Sc<sub>2</sub>NiAl (P4/mmm)
functional: DFT (PBEsol)
remark: without LO-TO splitting
highest-frequency Γ mode without LO–TO splitting: 284 cm⁻¹

CoCu<sub>3</sub> (C2/m)
functional: MEAM (force field)
remark: without LO-TO splitting
highest-frequency Γ mode without LO–TO splitting: 235 cm⁻¹

Rb<sub>2</sub>LiRhH<sub>6</sub> (P-3m1)
functional: DFT (PBEsol)
remark: without LO-TO splitting
highest-frequency Γ mode without LO–TO splitting: 1849 cm⁻¹

LaAuZn2 (Cmcm)
functional: MACE-MPA-0 (machine-learned potential)
remark: without LO-TO splitting
highest-frequency Γ mode without LO–TO splitting: 164 cm⁻¹

MnRhPtAl (F-43m)
functional: DFT (PBEsol)
remark: without LO-TO splitting
highest-frequency Γ mode without LO–TO splitting: 289 cm⁻¹

CaBi<sub>2</sub>O<sub>4</sub> (Fdd2)
functional: DFT (PBEsol)
remark: without LO-TO splitting
highest-frequency Γ mode without LO–TO splitting: 524 cm⁻¹

GaAl<sub>2</sub>N<sub>2</sub>P (P3m1)
functional: PET-OMAD-S (machine-learned potential)
remark: without LO-TO splitting
highest-frequency Γ mode without LO–TO splitting: 705 cm⁻¹

Al<sub>8</sub>Si (I4/mmm)
functional: PET-OMat-S (machine-learned potential)
remark: without LO-TO splitting
highest-frequency Γ mode without LO–TO splitting: 299 cm⁻¹

Rb<sub>3</sub>AuI<sub>2</sub> (I4/mmm)
functional: DFT (PBEsol)
remark: without LO-TO splitting
highest-frequency Γ mode without LO–TO splitting: 84 cm⁻¹

MgBe2Zn2S5 (R3m)
functional: SevenNet-l3i5 (machine-learned potential)
remark: without LO-TO splitting
highest-frequency Γ mode without LO–TO splitting: 620 cm⁻¹

Ti<sub>2</sub>RuNiGe<sub>2</sub> (Pmn2<sub>1</sub>)
functional: DFT (PBEsol)
remark: without LO-TO splitting
highest-frequency Γ mode without LO–TO splitting: 310 cm⁻¹

La<sub>6</sub>GaSb<sub>2</sub> (P-62m)
functional: SevenNet-l3i5 (machine-learned potential)
remark: without LO-TO splitting
highest-frequency Γ mode without LO–TO splitting: 150 cm⁻¹

YMn2Si (R3m)
functional: DFT (PBEsol)
remark: without LO-TO splitting
highest-frequency Γ mode without LO–TO splitting: 412 cm⁻¹

Cs<sub>2</sub>K<sub>2</sub>OsO<sub>4</sub> (C2/m)
functional: DFT (PBEsol)
remark: without LO-TO splitting
highest-frequency Γ mode without LO–TO splitting: 733 cm⁻¹

Mn<sub>3</sub>Au<sub>4</sub> (I4/mmm)
functional: r2SCAN meta-GGA
remark: not the ground state; without LO-TO splitting
highest-frequency Γ mode without LO–TO splitting: 211 cm⁻¹

BaSrPBr (R3m)
functional: PET-OMat-S+D3(BJ) (machine-learned potential)
remark: without LO-TO splitting
highest-frequency Γ mode without LO–TO splitting: 225 cm⁻¹

Sb2SSe2 (R-3m)
functional: rev-vdW-DF2
remark: without LO-TO splitting
highest-frequency Γ mode without LO–TO splitting: 215 cm⁻¹

TaCrAlC (P-6m2)
functional: PET-OMat-S (machine-learned potential)
remark: without LO-TO splitting
highest-frequency Γ mode without LO–TO splitting: 642 cm⁻¹

NbCu2 (I4/mmm)
functional: DFT (PBEsol)
remark: without LO-TO splitting
highest-frequency Γ mode without LO–TO splitting: 230 cm⁻¹

Fe<sub>4</sub>Co<sub>3</sub>PtNi<sub>2</sub> (P4mm)
functional: MACE-MPA-0 (machine-learned potential)
remark: without LO-TO splitting
highest-frequency Γ mode without LO–TO splitting: 248 cm⁻¹

RbLiCd<sub>3</sub>O<sub>4</sub> (Cm)
functional: DFT (PBEsol)
remark: without LO-TO splitting
highest-frequency Γ mode without LO–TO splitting: 502 cm⁻¹

CaScZnGa (F-43m)
functional: PET-OMat-S (machine-learned potential)
remark: without LO-TO splitting
highest-frequency Γ mode without LO–TO splitting: 210 cm⁻¹

InBSb2 (P3m1)
functional: DFT (PBEsol)
remark: without LO-TO splitting
highest-frequency Γ mode without LO–TO splitting: 509 cm⁻¹

Mn<sub>3</sub>Si<sub>4</sub> (I4/mmm)
functional: MACE-MPA-0 (machine-learned potential)
remark: without LO-TO splitting
highest-frequency Γ mode without LO–TO splitting: 334 cm⁻¹

Sc<sub>4</sub>FeZn<sub>3</sub> (P4/mmm)
functional: r2SCAN meta-GGA
remark: without LO-TO splitting
highest-frequency Γ mode without LO–TO splitting: 298 cm⁻¹

Fe3Co5 (P3m1)
functional: MEAM (force field)
remark: without LO-TO splitting
highest-frequency Γ mode without LO–TO splitting: 293 cm⁻¹

HfTi<sub>2</sub>Ge<sub>2</sub> (P4/mbm)
functional: PET-OMAD-S (machine-learned potential)
remark: without LO-TO splitting
highest-frequency Γ mode without LO–TO splitting: 291 cm⁻¹

Sc<sub>6</sub>Au<sub>5</sub>Ga (Cmmm)
functional: MACE-MPA-0 (machine-learned potential)
remark: without LO-TO splitting
highest-frequency Γ mode without LO–TO splitting: 203 cm⁻¹

Ag<sub>4</sub>SnSe<sub>5</sub> (I4/m)
functional: MACE-MPA-0 (machine-learned potential)
remark: without LO-TO splitting
highest-frequency Γ mode without LO–TO splitting: 140 cm⁻¹

Pt<sub>2</sub>AgB (P2<sub>1</sub>/m)
functional: DFT (PBEsol)
remark: doubtful: it relaxed to a cell whose proportions differ from the given one's by over 8%; without LO-TO splitting
highest-frequency Γ mode without LO–TO splitting: 623 cm⁻¹

Cs<sub>2</sub>SrMnBr<sub>6</sub> (P-3m1)
functional: PET-OMat-S (machine-learned potential)
remark: without LO-TO splitting
highest-frequency Γ mode without LO–TO splitting: 185 cm⁻¹

Na4LiI5 (Immm)
functional: DFT (PBEsol)
remark: without LO-TO splitting
highest-frequency Γ mode without LO–TO splitting: 217 cm⁻¹